formula  space group  case  theory  remark  result
Hf5In2  C2/m  -  DFT-PBEsol  -  bulk modulus 106 GPa
La8Ir3  R-3  (0001) facet, 8.1 Å thick  DFT-r2SCAN  -  density of states within about 0.2 eV of the Fermi level 0.784 states/eV per atom
SrCuGa6  P4/mmm  Ga_i⁰ defect, simulation box of 32 atoms  DFT-HSE06  -  density of states within about 0.4 eV of the Fermi level 0.228 states/eV per atom
PdPtSn2S8  P-1  -  DFT (LDA)  doubtful: it includes the strain energy of another functional's geometry  energy of mixing from PdSnS4 and PtSnS4 in the C2/m structure 0.193 meV/atom
SrPtGa3  C2/c  -  DFT-r2SCAN  -  density of states within about 0.4 eV of the Fermi level 0.318 states/eV per atom
BiAsSe  Pnma  -  DFT-r2SCAN  -  formation energy -0.18 eV/atom
Mg3Pd2Ag3  P-62m  Al_Mg defect, substituted fraction x = 1/9  DFT-PBEsol  -  density of states within about 0.4 eV of the Fermi level 0.321 states/eV per atom
FeNbO4  C2/m  N substituting for O (site 2 of 4), 1 in 24  DFT-HSE06  not the ground state  lattice constant a 12.58 Å; lattice constant b 3.816 Å; lattice constant c 6.624 Å; mean distance from the doped site to its 2 nearest neighbours 1.789 Å; change in volume per atom -0.659 %
Zr3Co2Cu3  P31m  V_Zr⁰ defect, simulation box of 24 atoms  DFT-r2SCAN  -  density of states within about 0.4 eV of the Fermi level 0.732 states/eV per atom
Sc10Ga3As3  P-62m  Ge_Ga defect, substituted fraction x = 1/6  r2SCAN+SOC  doubtful: it includes the strain energy of another functional's geometry  substitution energy -0.80 eV
MgV2O2F8  -  Vac_V⁰ defect in a sheet, 26-atom supercell, referenced to the pure elements  SOGGA  doubtful: it includes the strain energy of another functional's geometry  formation energy 15.03 eV
ZrSn4S10  C2/m  2D sheet, layer count 2  EV93  -  hole mass (harmonic mean over directions) 0.445 m_e